Simulation summary

r2SCAN+U run on MnFe5(PO4)6 (P1) finished: 2p orbital population per O atom (occupied states) = 5.1, oxygen 2p band centre (filled states only, valence band top at zero) = -3.67 eV
r2SCAN run on YRh2Sb2 (P4/nmm) finished: calculated energy gap including spin-orbit interaction = 0.00 eV
r2SCAN+rVV10 run on Bi2Te3 (bismuth telluride) (C2/m) finished: 6s orbital population per Bi atom (occupied states) = 1.9, bismuth 6s band centre (filled states only, valence band top at zero) = -11.01 eV, 6p orbital population per Bi atom (occupied states) = 2.7, 5s orbital population per Te atom (occupied states) = 1.9, tellurium 5s band centre (filled states only, valence band top at zero) = -10.82 eV, 5p orbital population per Te atom (occupied states) = 4.3
r2SCAN run on SrCa4Pd2 (P21/m) finished: electronic density of states at the Fermi level N(EF) = 0.49 per eV per atom
r2SCAN run on Sc4MgZn3 (R-3m) finished: 3d orbital population per Sc atom (occupied states) = 2.1, occupied Sc 3d band centre relative to EF = -1.37 eV, 3d orbital population per Zn atom (occupied states) = 9.9, occupied Zn 3d band centre relative to EF = -7.13 eV
r2SCAN run on PdPt2Sn4 (C2/m), 119Sn Mössbauer resonance finished: mean isomer shift δ with respect to CaSnO3 or SnO2 = 2.05 mm/s
r2SCAN run on Sr2BiPdO6 (P21/c) finished: 6s orbital population per Bi atom (occupied states) = 1.2, occupied Bi 6s band centre relative to EF = -9.48 eV, 6p orbital population per Bi atom (occupied states) = 1.2, occupied Bi 6p band centre relative to EF = -5.21 eV, 4d orbital population per Pd atom (occupied states) = 8.0, occupied Pd 4d band centre relative to EF = -3.75 eV
r2SCAN+U run on NiPtO2 (R-3m) finished: unscreened free-electron (Drude) plasma energy = 5.85 eV, smallest eigenvalue of the unscreened plasma frequency tensor = 4.61 eV, energy of the lowest plasmon mode = 6.37 eV, plasmonic figure of merit −ε′/ε″ at 633 nm = 0.65, absorptance averaged over the solar spectrum in the opaque limit = 38 %, visible transmittance T_vis at a film thickness of 10 nm = 57 %
r2SCAN run on Pd7Pt4Ag (P-3m1) finished: abs(m_spin) on Pt (SOC) = 0.11 Bohr magnetons, net spin moment with SOC = 1.29 μB per formula unit
r2SCAN run on Pd4In3Al (P4/mmm) finished: shortest Pd–Al bond length = 2.65 Å, shortest Pd–In bond length = 2.82 Å
r2SCAN+U run on Np3O7F (Cmmm) finished: energy above the convex hull = 58 meV atom⁻¹, ρ = 8.30 g/cc
r2SCAN run on Pt3CuAg2 (P-3m1) finished: unscreened plasma frequency = 6.99 eV, r.m.s. Fermi speed = 8.58 ×10⁵ m/s, λ × ρ0 = 8.81 ×10⁻¹⁶ Ω m², minimum plasma energy ħω_p = 4.91 eV, largest principal plasma frequency = 7.82 eV, resistivity × MFP along the best axis = 7.05 ×10⁻¹⁶ Ω m²